Simulation summary

Calculations on Zn2SnO4 in Imma with HSE06 hybrid DFT yield a calculated electronic band gap of 1.71 eV. With DFT (PBEsol), we obtain for ZnPdCa4 in P4/mmm, #123 a bulk resistivity at room temperature of 16.8 uOhm cm. With PET-OMat-S (machine-learned potential), we obtain for NiW in Cmcm, #63 a lowest q = 0 optical phonon frequency ν_opt (minus sign if imaginary) of 75.11 cm-1. Calculations on Sc4SbS4 in I4/m, #87 with optB86b-vdW yield a cell volume per atom of 20.9 Å^3/atom.